- Si (space group Fd-3m, cubic), recoil event initiated on the silicon sublattice, primary knock-on atom with 4 bonds to Si, directed along [1 -0.62 0.12], 43° from head-on with a bonded neighbor, aimed 1.0 Å wide of the Si atom 3.7 Å ahead, 144-atom system at 0 K: r2SCAN molecular dynamics (remark: not checked against measurements; may be too low, as the damage wasn't relaxed; from the kinematics of one head-on collision with a free atom) E_min of H ions to transfer Ed (any surviving defect) 123 eV, E_min of He ions to transfer Ed (any surviving defect) 37.6 eV, E_min of B ions to transfer Ed (any surviving defect) 20.4 eV, E_min of F ions to transfer Ed (any surviving defect) 17.0 eV, E_min of Ar ions to transfer Ed (any surviving defect) 16.9 eV, E_min of As ions to transfer Ed (any surviving defect) 20.7 eV
- C (space group Fd-3m, cubic), recoil event initiated on the carbon sublattice, 4 C nearest neighbours, 184-atom supercell at 0 K, initial velocity ~3° from [111] and 3° from the vector to one of those neighbours, aimed to miss the C atom 1.5 Å ahead by 0.1 Å: r2SCAN molecular dynamics (remark: not checked against measurements; from the kinematics of one head-on collision with a free atom) E_min of H ions to transfer Ed (any surviving defect) 120 eV, E_min of He ions to transfer Ed (any surviving defect) 45.6 eV, E_min of B ions to transfer Ed (any surviving defect) 34.3 eV, E_min of F ions to transfer Ed (any surviving defect) 36.0 eV, E_min of Ar ions to transfer Ed (any surviving defect) 48.1 eV, E_min of As ions to transfer Ed (any surviving defect) 71.8 eV